Simulation summary

Calculations on YSc2AlN4 in P2/m with LDA yield a frequency of the lowest Γ-point optical mode (negative values denote imaginary frequencies) of -82.83 cm⁻¹. With PET-MAD-S 1.6 (machine-learned potential), we obtain for Tl2As2HfS6 in P-3 a frequency of the lowest Γ-point optical mode (negative values denote imaginary frequencies) of 35.32 cm⁻¹. Calculations on AlInP$_2$ in P$\bar{4}$m2, #115 (+1% strain applied along the [110] axis) with PET-OMAD-S+D3(BJ) (machine-learned potential) yield a frequency of the lowest Γ-point optical mode (negative values denote imaginary frequencies) of 84.52 cm⁻¹. With MACE-MPA-0 (machine-learned potential), we obtain for Al$_2$CuNi in P4/mmm, #123 (under biaxial strain of +1% in the (100) plane) a frequency of the lowest Γ-point optical mode (negative values denote imaginary frequencies) of 129.1 cm⁻¹.